Simulation summary

hexagonal Ba4Ta2O9(10-10) with an orthorhombic Cu2GeTe3(010) overlayer / r2SCAN+rVV10 (remark: this method failed a lab check: work of separation) / ideal work of separation (W_sep) 0.533 J/m²